CsS2O4 (P21/c) by r2SCAN → E_f -1.50 eV atom⁻¹
RbSbCl6 (C2/c) by r2SCAN → E_f -1.29 eV atom⁻¹